First-principles data

alpha-quartz silicon(IV) oxide (P3$_2$21), (0001)-plane biaxial strain: -1%
functional: PBEsol
ε$_⊥$ (normal to the (0001) plane): 0.203 %

BaNiSe$_2$ (barium nickel selenide) (R-3m), (0001)-plane biaxial strain: +2%
functional: PBEsol
ε$_⊥$ (normal to the (0001) plane): -2.060 %

ordered In$_{0.5}$Al$_{0.5}$N (P3m1), (0001)-plane biaxial strain: -1.5%
functional: LDA
ε$_⊥$ (normal to the (0001) plane): 0.868 %

In2AlAs2Sb (P3m1), -1.6% biaxial strain in the (0001) plane
functional: PBEsol
ε$_⊥$ (normal to the (0001) plane): 1.012 %

MoSeTe (P-6m2), +2.4% biaxial strain in the (0001) plane
functional: rev-vdW-DF2
ε$_⊥$ (normal to the (0001) plane): -1.184 %

hexagonal lutetium disilicide, (0001)-plane biaxial strain: +0.5%
functional: PBE
ε$_⊥$ (normal to the (0001) plane): -0.437 %

intermetallic FeCo$_4$Ni (P3m1), (0001)-plane biaxial strain: -0.5%
functional: PBEsol
ε$_⊥$ (normal to the (0001) plane): 0.294 %

BiNbSe$_4$ (bismuth niobium selenide) (P-6m2), (0001)-plane biaxial strain: -3.6%
functional: PBE+D3(BJ)
ε$_⊥$ (normal to the (0001) plane): 2.436 %

MgFeO$_3$ (magnesium iron oxide) (R-3), (0001)-plane biaxial strain: -1%
functional: PBE
ε$_⊥$ (normal to the (0001) plane): 0.815 %

intermetallic Co$_2$Cu$_3$Al$_2$ (R3m), (0001)-plane biaxial strain: -0.5%
functional: PBEsol
ε$_⊥$ (normal to the (0001) plane): 0.291 %

intermetallic PdNiAgIn$_2$ (P3m1), (0001)-plane biaxial strain: -0.75%
functional: PBEsol
ε$_⊥$ (normal to the (0001) plane): 0.592 %

hafnium(IV) carbide (HfC) (P6$_3$mc), (0001)-plane biaxial strain: -1.5%
functional: PBE
ε$_⊥$ (normal to the (0001) plane): 2.706 %

ordered In$_{0.5}$Ga$_{1.5}$O$_3$ (R3), (0001)-plane biaxial strain: +3%
functional: LDA
ε$_⊥$ (normal to the (0001) plane): -2.460 %

ordered Sr$_{0.5}$Ca$_{0.5}$Cd$_2$Sb$_2$ (P-3m1), (0001)-plane biaxial strain: -0.5%
functional: PBEsol
ε$_⊥$ (normal to the (0001) plane): 0.385 %

calcite-type indium(III) borate, (0001)-plane biaxial strain: -0.5%
functional: PBEsol
ε$_⊥$ (normal to the (0001) plane): 0.622 %

WMo3Se2Te6 (P3m1), +3% biaxial strain in the (0001) plane
functional: rev-vdW-DF2
ε$_⊥$ (normal to the (0001) plane): -1.471 %